Computed values

With DFT (PBEsol), we obtain for TlO3Cl (R3m) a volume per atom of 16.8 Å3/atom.